r²SCAN predicts that triclinic magnesium indium selenide MgIn₂Se₄ (space group P-1) has a formation energy from the elements of -0.94 eV per atom.

r²SCAN predicts that PtAsS (space group P213) has an average volume per atom of 17.9 Å³ per atom.